Calculated properties

Be1 P2 (space group No. 92), (001)-oriented surface, 12.7 Å film; MS2; computed smallest direct gap: 2.046 eV
tetragonal LiYF4, (001)-oriented surface, 8.0 Å film; HSE06; computed smallest direct gap: 9.024 eV; vs observed: bulk LiYF4 (scheelite, I41/a): band gap = 10.3 eV (single crystal)
MgH2OCl2 (space group Pnma); N12-SX; computed smallest direct gap: 7.059 eV
InRhO3 perovskite, (001)-oriented surface, 10.5 Å film; PBEsol; computed smallest direct gap: 0.469 eV
Pt2 Se5 Te1 Zr1 (space group No. 8), 2D sheet, 2 layers; HSEsol; computed smallest direct gap: 1.218 eV
F6 Sr1 Te1 (space group No. 12); HSE06; computed smallest direct gap: 5.679 eV
Cl3 K1 (space group No. 2), (001)-oriented surface, 7.6 Å film; HSEsol; computed smallest direct gap: 4.089 eV
Pb6 S2 Se1 Te3 (space group No. 12), (010)-oriented surface, 19.7 Å film; LDA; computed smallest direct gap: 0.369 eV